Simulation summary

## ThCr2Si2-type Pd₂BaAs₂
r2SCAN meta-GGA results
volume per atom: 21.3 Å³ per atom

## Pb₂Te₂O₇ [Ima2]
r2SCANh results
volume per atom: 15.2 Å³ per atom

## thulium hydroxide [Cc]
optB86b-vdW results
volume per atom: 9.4 Å³ per atom

## Ac2CuIn [P4/mmm]
r2SCAN meta-GGA results
volume per atom: 30.9 Å³ per atom